Calculations on a sheet of InSb3Se3Te3 with HSE06@PBE yield a computed bandgap energy of 0.9 eV. With MS2, we obtain for orthorhombic InGaPAs [Pmm2] an average volume per atom of 24 A^3/atom.